| crystal | space group | method | result |
|---|---|---|---|
| Pt2Mg4YSr | Amm2 | MACE-MPA-0 (machine-learned potential) | modulus of rigidity (Hill average) 26.84 GPa; VRH Young's modulus 69.05 GPa; Voigt-Reuss-Hill Poisson ratio ν_VRH 0.286; polycrystalline longitudinal sound velocity 3.891 km/s; S-wave velocity of the polycrystalline material 2.129 km/s; ΘD (elastic) 247.6 K |
| SnGa7Ba2 | P-4m2 | PET-OMat-S (machine-learned potential) | modulus of rigidity (Hill average) 20.26 GPa; VRH Young's modulus 52.37 GPa; C11 57.55 GPa; C12 37.64 GPa; C13 31.50 GPa; C33 62.43 GPa |
| Zn2Cd4MgTe7 | Imm2 | PET-MAD-S 1.6 (machine-learned potential) | modulus of rigidity (Hill average) 15.46 GPa; VRH Young's modulus 41.06 GPa; Voigt-Reuss-Hill Poisson ratio ν_VRH 0.328; polycrystalline longitudinal sound velocity 3.347 km/s; S-wave velocity of the polycrystalline material 1.693 km/s; ΘD (elastic) 176.3 K |
| MgCd5S4Te2 | P3m1 | PBEsol | modulus of rigidity (Hill average) 14.36 GPa; VRH Young's modulus 39.43 GPa; C11 71.79 GPa; C12 43.49 GPa; C13 38.16 GPa; C33 81.43 GPa |
| CoV3TiZr | R3m | PET-OMat-S (machine-learned potential) | modulus of rigidity (Hill average) 39.04 GPa; VRH Young's modulus 107.5 GPa; C11 190.5 GPa; C12 117.0 GPa; C13 122.2 GPa; C33 214.4 GPa |
| KHCl2 | R-3m | r2SCAN | modulus of rigidity (Hill average) 1.64 GPa; VRH Young's modulus 4.72 GPa; C11 14.21 GPa; C12 9.63 GPa; C13 11.56 GPa |
| CdHgZnS3 | P3m1 | MACE-MPA-0 (machine-learned potential) | modulus of rigidity (Hill average) 17.96 GPa; VRH Young's modulus 48.44 GPa; C11 80.32 GPa; C12 37.56 GPa; C13 36.87 GPa; C33 99.48 GPa |
| In4GeSb2Te | I-42m | PET-OMAD-S+D3(BJ) (machine-learned potential) | modulus of rigidity (Hill average) 16.69 GPa; VRH Young's modulus 44.67 GPa; C11 59.65 GPa; C12 39.08 GPa; C13 39.14 GPa; C33 59.25 GPa |